Simulation summary

compound	symmetry	system	functional	volume [Å³/atom]
SnSi3CGe3	No. 8	+0.5% (100) biaxial strain	DFT-PBEsol	19.8
RuGe	Pm-3m	-	SevenNet-0 (machine-learned potential)	14.3